Simulation summary

crystal; case; theory; remark; result
amorphous HfO₂ surface bearing 6.7 OH groups per nm²; "bis(cyclopentadienyl)dimethylhafnium adsorbed on a full inhibitor layer of acetylacetone (enol) (bound by Hacac + OH* → C5H7O2* + H2O; 3.3 per nm²), surface cell area 1.19 nm²"; HSE06-D3(BJ)//r2SCAN+rVV10; "not checked against measurements; one patch of a glass that a learned potential made"; adsorption energy for molecular (undissociated) adsorption, negative if favorable -0.69 eV
cubic CaF₂; Sn_Ca, optimal growth conditions for doping, Sn at 0 eV and Ca at -5.46 eV on a chemical-potential scale where the pure elements are 0; r2SCAN with HSE06 band edges; "an unsure finite-size correction; not checked against measurements"; "charge-state -3 formation energy (E_F at the VB maximum) 25.53 eV; charge-state -4 formation energy (E_F at the VB maximum) 34.60 eV"
amorphous Si₃N₄ with 4.3 NH₂ and 4.3 NH per 100 Å² of surface; isopropoxodimethylaluminium adsorbed, surface cell area 1.16 nm²; optB88-vdW//r2SCAN+rVV10; "not checked against measurements; one patch of a glass that a learned potential made; the slab has a lower form"; adsorption energy for molecular (undissociated) adsorption, negative if favorable -1.99 eV
Ru(0001)-(1×1)-H with H in fcc sites; reaction HfCp(NMe2)3 → Hf(NMe2)3* + C5H5* (HfCp(NMe2)3 = (cyclopentadienyl)tris(dimethylamido)hafnium), lateral cell area 1.01 nm², under 10 Pa of gas; transition-state theory on r2SCAN+rVV10; "this method missed its lab check on sticking probabilities; a lower, reacted state exists; another reaction may be faster; crowded by its periodic images; with estimated vibrations"; "log10 of the frequency factor for reaction of the adsorbed molecule in s⁻¹ at 250 °C 13.3; log10(k/s⁻¹) from the adsorbed state at 250 °C -4.5"
alpha-Al₂O₃; C_Al–C_Al complex, charge +2, atom: O with 1 C at 1.27 Å and 2 Al at 1.96 to 2.21 Å, 1.3 Å from the defect; r2SCAN ΔSCF; such values missed their lab check; "binding-energy shift of the O 1s photoemission peak from its position in the defect-free material 2.77 eV; initial-state term of ΔE_B(O 1s) (defective minus perfect crystal) 2.76 eV; final-state relaxation contribution to the O 1s BE shift from the perfect-lattice value 0.01 eV"
the reaction WBr5* + Si* → WBr4* + SiBr* on Si-terminated tetragonal WSi2(112); -; RPBE//rev-vdW-DF2; further bonds break past the saddle; activation energy relative to the separately adsorbed reactants 0.84 eV
adsorbate-free Cu(111); "C atom (in C8H8O2Ru; bonded to 2 H and 2 C; one of 2 alike) of reacted tricarbonyl(1,3-cyclohexadiene)ruthenium (split into C8H8O2Ru (on Cu) and CO (on Cu)), adsorbate coverage of 1.14 per nm²"; RPBE ΔSCF on r2SCAN+rVV10 geometries; "its lab check passed, but had no case like this; other products may be lower; the hole is probably overscreened in this small cell; a charge-transfer final state, so the main line may lie higher"; C 1s core-electron binding energy (CEBE) from E_F on a scale anchored to one measured line 284.93 eV
the reaction NbF* + H* → Nb* + HF* on Si-terminated NbSi2(10-12); -; optB88-vdW//rev-vdW-DF2; "this method puts whole depositions too far uphill; the surface itself rearranges"; energy change of the surface reaction, each species adsorbed on its own 2.38 eV